Relaxed structures from a DFT study of these cases:
- P on Si's site with added H near the interface of SiO2 on the polar faces of 4H-SiC
- P on Si's site near the interface of SiO2 on the polar faces of 4H-SiC

They can include metastable forms and reference structures, such as a clean host or a free molecule. Learned potentials proposed many of the starting structures, and made any amorphous part.

A periodic cell (C91H9O63PSi119, charge +2), relaxed in r2SCAN:
283
Lattice="11.0972 0 0 -0.4268 11.089 0 -0.8096 0.6209 25.9901" pbc="T T T"
C 4.062 4.632 0.501
C 4.931 1.631 0.643
C 3.171 7.623 0.622
C 7.959 1.038 0.731
C 0.972 5.299 0.721
C 6.159 6.861 0.696
C 8.278 9.023 0.701
C 10.85 0.11 0.756
C 1.885 2.38 0.754
C 10.012 3.049 0.778
C 7.032 3.888 0.773
C 9.184 6.064 0.81
C 0.183 8.287 0.798
C 5.302 9.813 0.78
C 2.316 10.558 0.751
Si 3.625 2.896 1.224
Si 2.754 5.851 1.159
Si 6.595 2.173 1.339
Si 5.739 5.128 1.286
Si 7.854 7.318 1.345
Si 4.877 8.083 1.324
Si 1.896 8.816 1.332
Si 7.033 10.319 1.259
Si 1.458 0.659 1.369
Si 0.604 3.576 1.373
Si 8.737 4.314 1.381
Si -0.225 6.583 1.426
Si 9.984 9.497 1.369
Si 4.032 11.04 1.353
Si 9.632 1.363 1.485
C 2.75 5.842 3.122
C 6.593 2.15 3.232
C 3.619 2.898 3.16
C 5.728 5.11 3.193
C 7.875 7.317 3.233
C 4.878 8.07 3.214
C 1.904 8.804 3.228
C 7.033 10.31 3.188
C 4.033 11.035 3.238
C 1.467 0.668 3.256
C 9.601 1.387 3.326
C 0.618 3.608 3.259
C 8.735 4.355 3.26
C -0.222 6.571 3.286
C 10 9.52 3.256
Si 6.17 0.428 3.849
Si 3.183 1.179 3.845
Si 5.308 3.386 3.832
Si 2.339 4.125 3.81
Si 7.437 5.593 3.845
Si 4.447 6.339 3.812
Si 1.496 7.071 3.841
Si 6.591 8.57 3.825
Si 0.209 1.895 3.91
Si 8.297 2.632 3.88
Si 10.444 4.843 3.882
Si 9.582 7.803 3.878
Si 3.606 9.306 3.853
Si 0.619 10.026 3.869
Si 8.726 10.75 3.887
C 5.311 3.381 5.743
C 2.341 4.126 5.734
C 7.441 5.595 5.747
C 4.452 6.343 5.728
C 1.492 7.074 5.748
C 6.589 8.566 5.735
C 6.168 0.418 5.752
C 3.182 1.174 5.758
C 0.199 1.899 5.795
C 8.296 2.633 5.771
C 10.441 4.85 5.771
C 9.584 7.808 5.77
C 3.606 9.305 5.758
C 0.622 10.031 5.774
C 8.724 10.756 5.778
Si 7.864 7.327 6.349
Si 1.481 0.671 6.393
Si 9.578 1.397 6.377
Si 6.584 2.139 6.367
Si 3.611 2.894 6.376
Si 0.638 3.63 6.373
Si 8.726 4.362 6.364
Si 5.728 5.11 6.35
Si 2.761 5.845 6.372
Si -0.217 6.579 6.362
Si 4.883 8.067 6.356
Si 1.907 8.799 6.378
Si 10.011 9.534 6.385
Si 7.014 10.28 6.38
Si 4.035 11.028 6.376
C 5.724 5.113 8.249
C 7.862 7.335 8.241
C 1.478 0.675 8.296
C 9.575 1.397 8.265
C 6.58 2.13 8.265
C 3.611 2.89 8.29
C 0.642 3.633 8.266
C 8.729 4.362 8.258
C 2.758 5.846 8.287
C -0.214 6.586 8.255
C 4.885 8.067 8.267
C 1.907 8.801 8.285
C 10.012 9.54 8.285
C 7.013 10.284 8.287
C 4.032 11.026 8.287
Si 10.037 3.113 8.849
Si 6.99 3.861 8.835
Si 9.161 6.117 8.82
Si 7.872 0.922 8.905
Si 4.88 1.657 8.931
Si 1.908 2.406 8.92
Si 4.03 4.612 8.914
Si 1.052 5.35 8.906
Si 6.162 6.832 8.87
Si 3.188 7.57 8.907
Si 0.199 8.306 8.893
Si 8.298 9.052 8.881
Si 5.305 9.79 8.901
Si 2.33 10.529 8.908
Si -0.664 11.273 8.899
C 10.044 3.105 10.726
C 6.981 3.851 10.7
C 9.158 6.126 10.69
C 7.874 0.924 10.841
C 1.903 2.417 10.841
C 4.033 4.616 10.839
C 1.051 5.351 10.836
C 6.164 6.831 10.789
C 3.195 7.575 10.839
C 0.195 8.304 10.804
C 8.298 9.052 10.797
C 5.305 9.791 10.824
C 2.325 10.532 10.81
C -0.67 11.283 10.809
C 4.875 1.656 10.876
Si 8.724 4.358 11.111
Si 7.874 7.31 11.343
Si 1.472 0.685 11.411
Si 9.584 1.434 11.448
Si 5.765 5.09 11.391
Si -0.256 6.568 11.385
Si 4.907 8.068 11.427
Si 1.901 8.812 11.419
Si 10.018 9.556 11.38
Si 7.014 10.279 11.401
Si 6.597 2.167 11.452
Si 3.595 2.906 11.505
Si 0.601 3.627 11.461
Si 2.764 5.851 11.463
Si 4.015 11.008 11.473
C 8.725 4.359 12.844
C 1.472 0.687 13.278
C 5.809 5.081 13.284
C -0.302 6.545 13.317
C 7.86 7.324 13.31
C 1.892 8.806 13.308
C 10.016 9.572 13.289
C 7.007 10.229 13.339
C 9.571 1.458 13.448
C 6.616 2.168 13.402
C 0.556 3.637 13.428
C 2.784 5.883 13.391
C 4.98 8.075 13.434
C 4.014 10.987 13.408
C 3.575 2.928 13.484
Si 7.608 5.422 13.834
Si 9.596 7.84 13.759
Si 8.342 2.885 13.902
Si 10.185 4.789 13.872
Si 1.421 7.093 13.91
P 6.655 8.543 13.896
Si 0.637 10.065 13.898
Si 8.73 10.793 13.93
Si 6.138 0.436 13.987
Si 3.154 1.156 13.981
Si 0.225 1.881 14.016
Si 5.337 3.408 13.989
Si 4.564 6.291 13.956
Si 2.242 4.202 14.07
Si 3.561 9.245 14.063
C 8.706 4.42 15.179
H 1.202 7.191 15.361
O 9.465 7.945 15.524
O 6.931 8.545 15.5
O 6.057 0.398 15.597
O 2.952 0.996 15.61
O 5.511 3.631 15.616
O 4.822 6.182 15.576
O 0.634 10.2 15.553
O 8.673 10.53 15.578
O 0.43 1.656 15.672
O 1.976 4.49 15.68
O 3.338 8.938 15.667
H 10.277 7.841 16.052
Si 8.325 9.102 16.201
Si 1.524 0.539 16.253
H 8.677 4.446 16.265
Si 5.193 4.921 16.551
Si 2.391 5.132 17.124
O 2.426 6.753 17.081
Si 3.078 8.242 17.137
Si 6.235 0.699 17.169
H 10.428 1.797 17.166
O 7.444 1.753 17.314
O 3.877 4.584 17.418
O 6.285 5.301 17.669
O 8.707 8.888 17.703
O 4.89 1.331 17.813
O 4.54 8.167 17.805
O 6.173 10.314 17.792
O 1.215 11.495 17.846
O 9.991 1.471 17.963
O 2.075 9.103 18.065
O 1.489 4.588 18.343
Si 8.592 2.123 18.403
O 8.728 3.746 18.502
O 8.949 6.453 18.692
Si 5.58 9.053 18.654
Si 8.363 7.933 18.999
Si 1.47 10.317 18.968
O 6.757 8.027 19.078
Si 4.552 2.188 19.166
O 2.998 2.611 19.235
O 5.527 3.44 19.341
Si 5.896 5.007 19.266
Si 8.717 5.036 19.49
O 0.044 9.99 19.636
Si 1.885 3.694 19.664
O 8.126 1.421 19.78
H 4.833 5.876 19.759
O 4.866 9.632 19.948
O 7.245 5.2 20.14
O 0.537 2.968 20.192
O 2.495 10.65 20.19
O 9.046 8.572 20.282
O 4.914 1.2 20.379
O 9.828 4.845 20.628
Si 4.041 10.779 20.715
Si 10.092 9.682 20.835
O 2.443 4.637 20.88
Si 8.653 1.149 21.288
Si -0.502 3.575 21.3
O 9.243 10.971 21.3
O 9.514 2.461 21.707
O 1.051 6.682 21.748
O -0.219 9.014 22.072
O 7.34 0.911 22.215
Si 1.658 5.237 22.182
O 4.528 10.626 22.245
O 0.421 4.196 22.494
Si 0.203 7.622 22.763
Si 5.619 11.507 23.089
O 9.966 6.789 23.196
O 2.537 5.507 23.508
O 5.207 1.559 23.825
O 1.151 7.906 24.045
O 8.832 4.458 24.091
O 4.118 3.698 24.22
O 9.757 2.028 24.306
O 5.085 5.989 24.308
O 3.941 8.184 24.265
O 6.683 8.244 24.272
O 2.384 10.115 24.326
O 8.711 10.37 24.326
O 6.163 10.651 24.329
O -0.003 11.237 24.324
O 2.615 1.586 24.362
Si 9.588 5.875 24.47
Si 3.687 5.174 24.606
Si 4.07 2.203 24.748
Si 5.325 7.512 24.816
Si 2.447 8.561 24.762
Si 7.323 9.662 24.838
Si 1.497 11.318 24.896
Si 9.631 11.624 24.881
Si 8.794 3.12 25.038
O 7.44 2.14 25.322
O -0.094 5.663 25.281
O 8.549 6.764 25.352
H 0.994 3.013 25.648
H 6.255 4.497 25.668
H -0.647 8.861 25.692
H 4.458 10.444 25.677

A periodic cell (C91H9O63PSi119, charge +2), relaxed in r2SCAN:
283
Lattice="11.0972 0 0 -0.4268 11.089 0 -0.8096 0.6209 25.9901" pbc="T T T"
C 4.064 4.631 0.498
C 4.932 1.63 0.635
C 3.17 7.625 0.616
C 7.958 1.04 0.727
C 0.972 5.3 0.718
C 6.157 6.862 0.693
C 8.276 9.026 0.696
C 2.315 10.559 0.748
C 10.849 0.111 0.754
C 1.885 2.382 0.751
C 10.011 3.05 0.774
C 7.032 3.889 0.772
C 9.183 6.066 0.808
C 0.182 8.288 0.795
C 5.302 9.815 0.777
Si 3.626 2.896 1.221
Si 2.754 5.852 1.155
Si 6.594 2.174 1.336
Si 5.739 5.13 1.285
Si 7.853 7.32 1.342
Si 4.876 8.084 1.321
Si 1.895 8.818 1.329
Si 7.032 10.321 1.258
Si 4.032 11.041 1.35
Si 1.458 0.661 1.367
Si 0.604 3.578 1.37
Si 8.737 4.316 1.38
Si -0.225 6.585 1.424
Si 9.982 9.499 1.366
Si 9.632 1.364 1.482
C 2.751 5.844 3.119
C 6.593 2.153 3.23
C 3.62 2.899 3.156
C 5.728 5.113 3.191
C 7.875 7.32 3.23
C 4.877 8.073 3.211
C 1.905 8.806 3.225
C 7.033 10.313 3.186
C 4.033 11.037 3.235
C 1.467 0.67 3.253
C 9.601 1.39 3.323
C 0.618 3.611 3.256
C 8.735 4.357 3.258
C -0.222 6.573 3.283
C 10 9.523 3.253
Si 6.17 0.431 3.847
Si 3.183 1.181 3.843
Si 5.309 3.388 3.83
Si 2.34 4.127 3.807
Si 7.438 5.595 3.843
Si 4.448 6.342 3.811
Si 1.497 7.073 3.838
Si 6.591 8.573 3.823
Si 0.209 1.898 3.908
Si 8.297 2.634 3.878
Si 10.445 4.845 3.881
Si 9.582 7.806 3.876
Si 3.606 9.308 3.851
Si 0.619 10.028 3.867
Si 8.726 10.753 3.885
C 5.312 3.384 5.742
C 2.342 4.13 5.732
C 7.442 5.599 5.745
C 4.454 6.346 5.726
C 1.493 7.077 5.745
C 6.59 8.569 5.733
C 6.169 0.422 5.75
C 3.183 1.178 5.756
C 0.2 1.902 5.792
C 8.296 2.636 5.769
C 10.442 4.854 5.77
C 9.585 7.811 5.768
C 3.607 9.308 5.755
C 0.623 10.034 5.771
C 8.725 10.76 5.775
Si 5.729 5.114 6.349
Si 7.865 7.331 6.349
Si 1.481 0.674 6.391
Si 9.579 1.401 6.376
Si 6.586 2.143 6.367
Si 3.612 2.898 6.374
Si 0.639 3.634 6.372
Si 8.727 4.365 6.364
Si 2.762 5.848 6.37
Si -0.216 6.582 6.362
Si 4.884 8.071 6.354
Si 1.908 8.803 6.377
Si 10.012 9.537 6.385
Si 7.015 10.283 6.379
Si 4.036 11.032 6.375
C 5.726 5.117 8.248
C 7.863 7.34 8.239
C 1.479 0.679 8.294
C 9.577 1.401 8.263
C 6.582 2.136 8.265
C 3.613 2.894 8.289
C 0.643 3.638 8.266
C 8.73 4.366 8.258
C 2.76 5.85 8.286
C -0.212 6.59 8.254
C 4.887 8.072 8.266
C 1.908 8.805 8.283
C 10.014 9.545 8.282
C 7.015 10.289 8.286
C 4.034 11.03 8.285
Si 10.038 3.117 8.85
Si 6.992 3.866 8.836
Si 9.163 6.122 8.822
Si 7.874 0.927 8.905
Si 4.882 1.661 8.928
Si 1.909 2.41 8.918
Si 4.033 4.617 8.91
Si 1.054 5.356 8.907
Si 6.164 6.837 8.869
Si 3.189 7.574 8.904
Si 0.199 8.31 8.894
Si 8.301 9.056 8.883
Si 5.307 9.795 8.899
Si 2.331 10.533 8.906
Si -0.663 11.276 8.9
C 10.046 3.11 10.726
C 6.983 3.858 10.705
C 9.161 6.132 10.689
C 7.877 0.93 10.84
C 1.905 2.422 10.838
C 4.037 4.621 10.84
C 1.055 5.357 10.84
C 6.166 6.836 10.787
C 3.197 7.58 10.838
C 0.196 8.308 10.799
C 8.301 9.058 10.793
C 5.309 9.798 10.824
C 2.327 10.536 10.808
C -0.668 11.287 10.806
C 4.878 1.661 10.875
Si 8.729 4.367 11.113
Si 1.472 0.689 11.41
Si 5.768 5.099 11.386
Si -0.256 6.577 11.398
Si 7.88 7.318 11.352
Si 4.91 8.076 11.416
Si 1.897 8.816 11.416
Si 10.02 9.558 11.392
Si 7.022 10.283 11.404
Si 9.588 1.437 11.451
Si 6.601 2.169 11.451
Si 3.596 2.908 11.497
Si 0.603 3.633 11.461
Si 2.768 5.856 11.458
Si 4.016 11.013 11.471
C 8.729 4.366 12.845
C 1.474 0.692 13.276
C 5.812 5.092 13.306
C -0.298 6.552 13.312
C 7.866 7.329 13.29
C 1.889 8.809 13.3
C 10.023 9.574 13.28
C 7.014 10.236 13.334
C 6.62 2.174 13.404
C 0.561 3.643 13.428
C 2.798 5.889 13.411
C 4.985 8.09 13.443
C 4.017 10.994 13.409
C 9.573 1.463 13.45
C 3.578 2.931 13.479
Si 7.632 5.446 13.833
Si 8.352 2.894 13.904
Si 10.193 4.809 13.873
Si 4.57 6.319 13.888
Si 1.409 7.102 13.921
Si 9.604 7.845 13.856
P 6.682 8.551 13.906
Si 0.627 10.066 13.899
Si 8.745 10.787 13.944
Si 6.15 0.432 13.989
Si 3.153 1.159 13.978
Si 0.226 1.885 14.012
Si 5.335 3.405 13.965
Si 3.547 9.258 14.045
Si 2.244 4.198 14.066
C 8.713 4.429 15.179
H 1.227 7.182 15.365
O 9.483 7.938 15.489
O 6.922 8.559 15.497
O 0.667 10.217 15.549
O 6.061 0.396 15.6
O 2.958 1.024 15.61
O 5.5 3.646 15.605
O 8.681 10.511 15.575
O 0.433 1.669 15.671
O 1.994 4.478 15.684
O 4.979 6.237 15.66
O 3.316 8.925 15.653
Si 8.456 9.008 16.137
Si 1.528 0.552 16.247
H 5.018 7.06 16.225
H 8.697 4.468 16.266
Si 5.235 4.816 16.648
H 10.413 1.799 17.127
Si 2.364 5.124 17.129
O 2.44 6.744 17.079
Si 3.03 8.257 17.126
Si 6.216 0.724 17.168
O 7.451 1.75 17.318
O 3.867 4.594 17.427
O 4.885 1.462 17.736
O 4.575 8.101 17.656
O 8.62 8.916 17.699
O 6.29 5.247 17.758
O 1.222 11.497 17.843
O 6.039 10.361 17.872
O 10.013 1.518 17.96
O 2.119 9.119 18.114
Si 8.601 2.13 18.404
O 1.489 4.571 18.355
O 8.698 3.756 18.528
Si 5.527 9.021 18.634
O 8.896 6.46 18.718
Si 8.327 7.955 18.976
Si 1.44 10.333 18.981
O 6.707 8.018 19.079
Si 4.542 2.172 19.164
O 2.989 2.587 19.265
O 5.482 3.437 19.45
Si 5.897 4.988 19.38
Si 8.713 5.046 19.517
O 0.006 9.983 19.609
Si 1.878 3.677 19.684
O 8.142 1.415 19.775
H 4.842 5.89 19.824
O 4.668 9.463 19.899
O 0.531 2.955 20.21
O 7.255 5.176 20.223
O 2.427 10.676 20.231
O 4.953 1.083 20.266
O 8.988 8.598 20.275
O 9.85 4.856 20.629
Si 4.002 10.708 20.685
Si 10.063 9.679 20.821
O 2.441 4.628 20.889
Si 8.652 1.152 21.289
Si -0.507 3.577 21.312
O 9.251 10.983 21.315
O 9.496 2.475 21.713
O 1.054 6.676 21.75
O -0.231 9 22.043
O 7.33 0.912 22.201
Si 1.655 5.232 22.192
O 4.551 10.588 22.196
O 0.42 4.192 22.506
Si 0.199 7.622 22.753
Si 5.611 11.49 23.064
O 9.965 6.788 23.192
O 2.538 5.498 23.515
O 5.172 1.53 23.787
O 1.149 7.92 24.031
O 8.831 4.46 24.088
O 4.138 3.696 24.217
O 9.752 2.028 24.304
O 5.086 5.991 24.304
O 3.94 8.186 24.259
O 6.681 8.244 24.27
O 2.389 10.124 24.322
O 8.705 10.374 24.322
O 6.156 10.648 24.312
O -0.006 11.234 24.321
O 2.602 1.598 24.363
Si 9.587 5.876 24.468
Si 3.694 5.168 24.608
Si 4.067 2.198 24.738
Si 5.323 7.514 24.813
Si 2.446 8.567 24.755
Si 7.319 9.665 24.833
Si 1.493 11.323 24.894
Si 9.629 11.624 24.878
Si 8.789 3.121 25.035
O 7.43 2.145 25.316
O -0.093 5.667 25.277
O 8.547 6.765 25.349
H 0.993 3.014 25.646
H 6.255 4.499 25.667
H -0.648 8.862 25.689
H 4.458 10.446 25.674

A periodic cell (C91H9O63PSi119), relaxed in r2SCAN:
283
Lattice="11.0972 0 0 -0.4268 11.089 0 -0.8096 0.6209 25.9901" pbc="T T T"
C 4.046 4.635 0.5
C 4.917 1.632 0.638
C 3.162 7.626 0.637
C 7.943 1.042 0.728
C 1.868 2.381 0.749
C 0.955 5.3 0.721
C 6.144 6.862 0.699
C 8.261 9.027 0.696
C 2.301 10.558 0.748
C 10.833 0.111 0.757
C 9.995 3.052 0.778
C 7.015 3.888 0.773
C 9.166 6.066 0.809
C 0.167 8.288 0.796
C 5.287 9.814 0.775
Si 3.608 2.896 1.222
Si 2.737 5.852 1.163
Si 6.577 2.173 1.341
Si 5.721 5.129 1.289
Si 7.838 7.321 1.347
Si 4.864 8.084 1.333
Si 1.879 8.817 1.336
Si 7.016 10.321 1.26
Si 1.442 0.659 1.368
Si 0.587 3.578 1.375
Si 8.719 4.316 1.383
Si -0.243 6.583 1.427
Si 9.966 9.498 1.369
Si 4.016 11.041 1.351
Si 9.615 1.365 1.485
C 2.727 5.839 3.12
C 6.571 2.148 3.229
C 3.596 2.894 3.153
C 5.705 5.108 3.19
C 7.854 7.316 3.23
C 4.857 8.069 3.215
C 1.881 8.803 3.226
C 7.011 10.309 3.183
C 4.011 11.033 3.232
C 1.445 0.666 3.251
C 9.578 1.385 3.322
C 0.595 3.605 3.255
C 8.712 4.353 3.257
C -0.245 6.568 3.282
C 9.977 9.518 3.252
Si 3.16 1.175 3.847
Si 5.284 3.382 3.834
Si 2.316 4.121 3.813
Si 7.414 5.59 3.848
Si 4.424 6.337 3.816
Si 1.472 7.069 3.843
Si 6.569 8.568 3.83
Si 6.146 0.425 3.852
Si 0.186 1.892 3.913
Si 8.274 2.629 3.883
Si 10.421 4.84 3.885
Si 9.559 7.801 3.881
Si 3.582 9.304 3.857
Si 0.594 10.024 3.872
Si 8.702 10.748 3.89
C 6.139 0.412 5.746
C 5.282 3.374 5.736
C 2.311 4.118 5.727
C 7.413 5.59 5.741
C 4.423 6.337 5.721
C 1.463 7.069 5.741
C 6.561 8.561 5.73
C 3.152 1.168 5.752
C 0.17 1.893 5.79
C 8.267 2.627 5.766
C 10.413 4.845 5.766
C 9.556 7.803 5.765
C 3.576 9.3 5.752
C 0.59 10.027 5.767
C 8.695 10.751 5.772
Si 1.45 0.664 6.4
Si 9.549 1.391 6.383
Si 6.554 2.132 6.371
Si 3.58 2.887 6.38
Si 0.608 3.623 6.38
Si 8.698 4.356 6.37
Si 5.698 5.104 6.352
Si 2.73 5.837 6.373
Si -0.247 6.574 6.369
Si 7.836 7.323 6.356
Si 4.853 8.062 6.36
Si 1.874 8.795 6.381
Si 9.98 9.528 6.394
Si 6.985 10.274 6.387
Si 4.004 11.022 6.381
C 8.697 4.352 8.249
C 5.69 5.104 8.236
C -0.249 6.578 8.248
C 7.829 7.328 8.232
C 1.441 0.666 8.294
C 9.542 1.387 8.259
C 6.545 2.122 8.255
C 3.575 2.88 8.282
C 0.606 3.623 8.262
C 2.719 5.833 8.271
C 4.847 8.059 8.255
C 1.865 8.796 8.271
C 9.975 9.532 8.281
C 6.98 10.276 8.279
C 3.996 11.018 8.278
Si 6.957 3.853 8.835
Si 9.126 6.109 8.829
Si 7.838 0.914 8.912
Si 4.845 1.648 8.935
Si 1.872 2.397 8.928
Si 10.001 3.1 8.86
Si 3.994 4.604 8.912
Si 1.012 5.341 8.914
Si 6.128 6.824 8.873
Si 3.14 7.559 8.897
Si 0.158 8.298 8.905
Si 8.261 9.042 8.898
Si 5.27 9.782 8.905
Si 2.294 10.518 8.914
Si -0.702 11.261 8.914
C 10.006 3.084 10.728
C 6.944 3.841 10.687
C 9.118 6.114 10.68
C 7.836 0.916 10.824
C 1.864 2.404 10.838
C 3.992 4.605 10.821
C 1.002 5.337 10.829
C 6.124 6.822 10.765
C 3.13 7.558 10.792
C 0.146 8.293 10.802
C 8.255 9.041 10.795
C 5.264 9.78 10.806
C 2.285 10.519 10.807
C -0.711 11.266 10.813
C 4.838 1.646 10.866
Si 8.688 4.349 11.114
Si 1.43 0.669 11.421
Si 6.564 2.157 11.449
Si 5.728 5.087 11.379
Si -0.307 6.559 11.413
Si 7.833 7.299 11.38
Si 4.838 8.047 11.399
Si 1.852 8.793 11.422
Si 9.966 9.537 11.416
Si 6.975 10.271 11.423
Si 9.539 1.41 11.474
Si 3.558 2.897 11.503
Si 0.559 3.615 11.472
Si 2.716 5.84 11.451
Si 3.983 10.993 11.476
C 8.69 4.341 12.841
C 1.433 0.669 13.28
C 5.769 5.072 13.256
C -0.352 6.537 13.322
C 7.821 7.298 13.285
C 4.852 8.038 13.289
C 1.837 8.789 13.306
C 9.967 9.549 13.297
C 6.959 10.242 13.31
C 6.578 2.164 13.382
C 0.515 3.618 13.434
C 2.734 5.859 13.361
C 3.983 10.973 13.405
C 9.523 1.421 13.477
C 3.539 2.915 13.471
Si 7.576 5.436 13.814
Si 8.305 2.874 13.903
Si 10.143 4.792 13.875
Si 4.512 6.291 13.905
Si 1.369 7.069 13.918
Si 9.53 7.824 13.898
P 6.522 8.516 13.921
Si 0.577 10.038 13.906
Si 6.124 0.422 13.98
Si 3.122 1.139 13.972
Si 0.178 1.859 14.018
Si 5.307 3.406 13.96
Si 3.524 9.209 14.024
Si 8.666 10.723 13.996
Si 2.205 4.195 14.061
C 8.659 4.409 15.167
H 1.236 7.143 15.37
O 4.805 6.186 15.532
O 9.526 7.928 15.528
O 6.061 0.448 15.598
O 2.933 1.008 15.604
O 5.499 3.636 15.584
O 3.38 8.933 15.648
O 0.635 10.202 15.555
O 8.635 10.413 15.623
O 0.409 1.649 15.676
O 1.978 4.511 15.677
H 6.644 8.322 15.851
Si 1.511 0.533 16.247
H 8.631 4.453 16.253
Si 8.658 8.979 16.424
Si 5.196 4.932 16.511
O 7.184 8.354 16.688
H 10.408 1.797 17.101
Si 2.417 5.165 17.108
O 2.518 6.781 17.112
Si 3.184 8.268 17.142
Si 6.231 0.821 17.155
O 7.451 1.872 17.309
O 3.892 4.577 17.396
O 6.29 5.293 17.636
O 4.885 1.538 17.725
O 4.668 8.216 17.781
O 1.215 11.494 17.844
O 10.011 1.551 17.948
O 9.229 9.03 17.926
O 6.12 10.531 17.928
O 2.189 9.138 18.082
O 1.52 4.621 18.338
Si 8.614 2.196 18.392
O 8.754 3.814 18.535
Si 5.725 9.117 18.63
O 9.005 6.516 18.742
Si 1.536 10.335 18.966
Si 4.57 2.256 19.15
Si 8.573 8.053 19.063
Si 5.897 5.083 19.239
O 6.973 8.272 19.222
O 3.002 2.627 19.299
O 5.48 3.539 19.433
Si 8.721 5.114 19.506
Si 1.895 3.736 19.662
H 4.859 6.01 19.681
O 0.159 10.022 19.737
O 8.177 1.481 19.78
O 4.894 9.566 19.947
O 7.235 5.275 20.128
O 0.534 3.035 20.193
O 2.569 10.72 20.166
O 5.031 1.19 20.266
O 9.23 8.5 20.459
Si 4.129 10.784 20.641
O 9.793 4.886 20.688
O 2.44 4.692 20.881
Si -0.907 9.712 20.91
Si 8.696 1.175 21.277
Si -0.505 3.621 21.306
O 9.281 10.994 21.307
O 9.553 2.477 21.738
O 1.048 6.733 21.771
O 7.383 0.946 22.221
Si 1.654 5.28 22.179
O -0.13 9.116 22.205
O 4.563 10.685 22.201
O 0.425 4.238 22.506
Si 0.209 7.662 22.8
Si 5.645 11.54 23.063
O 9.962 6.829 23.214
O 2.54 5.533 23.507
O 5.224 1.582 23.821
O 8.819 4.47 24.091
O 1.148 7.865 24.109
O 4.095 3.702 24.221
O 9.747 2.039 24.318
O 5.081 5.99 24.316
O 3.934 8.187 24.276
O 6.669 8.251 24.277
O 2.361 10.102 24.326
O 8.705 10.374 24.332
O 6.161 10.667 24.31
O -0.013 11.26 24.328
O 2.624 1.573 24.355
Si 9.577 5.888 24.465
Si 3.675 5.181 24.606
Si 4.072 2.203 24.74
Si 5.317 7.515 24.822
Si 2.44 8.555 24.783
Si 7.309 9.674 24.833
Si 1.488 11.317 24.894
Si 9.619 11.633 24.883
Si 8.78 3.132 25.039
O 7.426 2.151 25.321
O -0.114 5.651 25.285
O 8.533 6.768 25.351
H 0.974 3.013 25.644
H 6.237 4.497 25.669
H -0.664 8.862 25.691
H 4.446 10.441 25.672
